Within DFT-r2SCAN, Li₃Y(BO₃)₂ (space group P2₁/c) is found to have a shortest B–O distance of 1.36 Å, a shortest Li–O distance of 1.86 Å and a shortest Y–O distance of 2.28 Å. Ba2HgTe2F2 (space group P-4m2) was studied in r²SCAN+rVV10, where its occupation n_5p per Ba atom equals 6.0, its normalized first moment of the occupied Ba 5p projected density of states about the VBM equals -12.64 eV, its occupation n_5d per Hg atom equals 10, its normalized first moment of the occupied Hg 5d projected density of states about the VBM equals -6.73 eV, its occupation n_5s per Te atom equals 1.9 and its normalized first moment of the occupied Te 5s projected density of states about the VBM equals -10.38 eV. Within DFT-r2SCAN, Rb₃Pr₂NdO₆ (rubidium praseodymium neodymium oxide) (space group C2/m) (remark: 4f levels left out) is found to have a calculated energy band gap of 3.82 eV. Within r²SCAN+SOC, CsSnICl2 (space group P21/m) is found to have a spin splitting ΔEVB of 0.00 meV, a coefficient α of the SOC-induced valence-band spin splitting of 0.00 eV Å, a spin-splitting energy ΔE (CB) of 0.00 meV and a spin-splitting coefficient α for conduction electrons of 0.00 eV Å. KSbBr₄ (space group C2/c) was studied in r²SCAN+rVV10, where its DOS effective mass md* of the conduction band equals 6.2 m_e, its effective DOS Nc (T = 300 K) equals 3.9e+20 per cm³, its energy difference between the first and second conduction bands equals 0.00 eV, its mh* equals 3.0 m_e, its hole density-of-states effective mass equals 5.1 m_e and its valence-band effective DOS at 300 K equals 2.9e+20 per cm³. intermetallic La₂Ir₃Al₉ (space group Cmcm) was studied in DFT-r2SCAN, where its elastic stiffness C44 equals 87.0 GPa, its elastic stiffness C55 equals 91.3 GPa and its elastic stiffness C66 equals 77.2 GPa. RbPuF₆ (rubidium plutonium fluoride) (space group R-3) was studied in r²SCAN+U, where its cell volume per atom equals 17.0 Å3/atom. Within DFT-r2SCAN, BaPdCuSn2 (space group I-4m2) is found to have a calculated energy band gap of 0.00 eV. Ho(OH)S (space group P21/m) was studied in DFT-r2SCAN, where its energy separation ΔE to the next valence band equals 0.09 eV. Within DFT-r2SCAN, ZrSnTe (zirconium tin telluride) (space group I4/mmm) is found to have a real part of the dielectric function at 633 nm of 6.3 and an imaginary part of the relative permittivity at 633 nm of 21. Within DFT-r2SCAN, cubic silicon diarsenide is found to have a g(EF) of 0.15 per eV per atom. Within r²SCAN+U, TlNpWO6 (space group Cm) is found to have a Vzz(W) of -28.0 ×10²¹ V/m² and an EFG asymmetry (W) of 0.35.